Calculated properties

* B2 AlRu, (110) face, 12.6 Å film: DFT-PBE density of states within about 0.2 eV of the Fermi level 0.921 states/eV per atom
* NiSi, slab cut parallel to the (001) plane, about 8 Å thick, with Ge for the outermost Si: DFT-PBE (remark: doubtful) density of states within about 0.2 eV of the Fermi level 0.395 states/eV per atom
* 1T-CrTe2, 2D form, 3 layers: DFT-PBEsol density of states within about 0.2 eV of the Fermi level 0.581 states/eV per atom, spin polarisation near the Fermi level 51.98 %, largest spin moment on one atom 2.632 μB
* Al4P2S3 (space group P-6m2): DFT-PBE density of states within about 0.2 eV of the Fermi level 0.196 states/eV per atom, shear modulus (Hill average) 22.49 GPa, Young's modulus (Hill average) 61.70 GPa, elastic constant C11 156.2 GPa, elastic constant C12 81.09 GPa, elastic constant C13 35.33 GPa
* bcc Fe (space group Im-3m), (111) surface, 5.6 Å film: optB88-vdW density of states within about 0.2 eV of the Fermi level 1.517 states/eV per atom, spin polarisation near the Fermi level 4.59 %, largest spin moment on one atom 2.820 μB
* PdBi (space group P6_3/mmc), (10-10) face, 14.7 Å film: DFT-PBE density of states within about 0.2 eV of the Fermi level 0.590 states/eV per atom
* 2H AlCu3 martensite: DFT-r2SCAN density of states within about 0.2 eV of the Fermi level 0.310 states/eV per atom
* Pb3Ba (space group R-3m), (0001) face, 5.7 Å film: DFT-r2SCAN density of states within about 0.2 eV of the Fermi level 0.439 states/eV per atom